crystal & case & theory & remark & result \\
\hline
gaseous Si(NMe2)3(OH) & name: tris(dimethylamino)(hydroxy)silane & ωB97X-D3(BJ) & - & net atomic charge of silicon in the Hirshfeld scheme 0.48 e; net Hirshfeld charge of each dimethylamido group -0.12 e; hydroxo ligand Hirshfeld charge q(OH) -0.15 e \\
polar o-phase of HfO$_2$ (space group Pca2_1) doped with W at 12.5% of cation sites and charge-balanced by vacancies on 6.25% of cation sites & stress-free, one quasi-random Hf26W4O64 cell, uniform polarization reversal through the tetragonal structure & r²SCAN+rVV10 & not checked against measurements; the tetragonal structure is distorted & switching barrier E$_b$ 99.7 meV per formula unit; energy offset of the reversed-polarization state from the starting state, without dopant migration 47.3 meV per formula unit; P$_{sp}$ (half the switching charge along c) 52.1 μC/cm2 \\
Ge in place of one Ru atom 3.0 Å below the Ru(10-10) surface & - & BEEF-vdW on rescaled rev-vdW-DF2 geometries & the same calculation in rev-vdW-DF2 missed its lab check on pure metals & ΔE$_{sub}$ (Ge from Ge(s), Ru to Ru(s)) 0.40 eV; segregation energy E$_{seg}$ with respect to the same type of site at a depth of 4.6 Å (negative if this site is favoured) 0.14 eV \\
NH$_3$* + Cl* → NH$_2$* + HCl* step on the (321) surface of Mo & - & harmonic transition-state theory on optB88-vdW//rev-vdW-DF2 & the same calculation in rev-vdW-DF2 missed its lab check on barriers; the barrier may be too low, as DFT didn't follow the whole path & log10 of the forward rate constant in s⁻¹ at 200 °C, per site at unit coverages -10.0; log10 of the forward rate constant in s⁻¹ at 300 °C, per site at unit coverages -6.0; log10 of the forward rate constant in s⁻¹ at 400 °C, per site at unit coverages -3.2; log10 of the reverse reaction rate per site in s⁻¹ at unit coverages and 300 °C 6.2 \\
amorphous Si$_3$N$_4$ with 4.3×10¹⁴ cm⁻² NH$_2$ and 4.3×10¹⁴ cm⁻² NH & reaction N-H* + TiBr4 → N-TiBr3* + HBr, 1.16 nm² cell, gas at 10 Pa & transition-state theory on rev-vdW-DF2//r²SCAN+rVV10 & this method missed its lab check on sticking probabilities; includes a surface proton's move; its edge-sharing tetrahedra may be unusually reactive; one patch of a glass that a learned potential made; the adsorbed by-product has given its proton to another atom; the saddle may be that of another motion; the slab has a lower form & log10 of net reaction events per site per second at 150 °C, disregarding competing reactions 1.2; log10 of net reaction events per site per second at 250 °C, disregarding competing reactions 3.1; log10 of net reaction events per site per second at 350 °C, disregarding competing reactions 2.8; log10 of net reaction events per site per second at 450 °C, disregarding competing reactions 2.4 \\
the reaction HCO* → CH* + O* on Si-terminated CoSi2(111) & - & optB88-vdW//rev-vdW-DF2 & not checked against measurements & surface reaction energy ΔE, each adsorbate in its own cell 0.31 eV \\
gaseous c-C5HF7 & name: 1,3,3,4,4,5,5-heptafluorocyclopentene & ωB97M-V//ωB97X-D3(BJ) & - & C 2p contribution to the orbital occupied by the extra electron at the optimized anion geometry 77 %; F 2p contribution to the orbital occupied by the extra electron at the optimized anion geometry 11 %; C 2s contribution to the orbital occupied by the extra electron at the optimized anion geometry 6 %; rms radius of the anion orbital holding the extra electron after geometry relaxation 1.7 Å \\
reaction of HF with SiF$_3$–OGe(OH)$_3$ (model compound for oxidized SiGe) that cleaves the Si–O linkage in aqueous solution & 3 further explicit waters, etchant at 1 mol/L, associative path & LC-ωPBE-D3(BJ)/SMD//B3LYP-D4 & this method missed its lab check; the change with temperature is unreliable & log10 of the pseudo-first-order Eyring rate constant per bond in s⁻¹ at 80 °C and 1 mol/L etchant 6.0 \\